r2SCAN meta-GGA predicts that the recoil ejection of H from the surface of hydrogen-terminated silicon (111) surface (one H per topmost atom) after uptake of 1.7 HF per square nanometer (outermost H atom with 1 H-Si bond to the surface, recoil along the outward surface normal, 1.15 nm² cell, 0 K) has a r(H–Si) of the bond to the substrate prior to the kick of 1.48 Å and a q_Bader of the kicked H (before the kick) of -0.62 e.